Computed values

Ru self-diffusion along the coincidence interface of Ru(0001) with Ti-terminated TiN(111), 16:13 heterointerface supercell, azimuthal angle 13.9°, misfit strain of 0.3% and 0.3% accommodated in TiN by RPBE (remark: the same calculation in r2SCAN missed its lab check; an idealized interface) -> formation energy of the Ru vacancy 1.58 eV, formation energy of the Ru self-interstitial 4.14 eV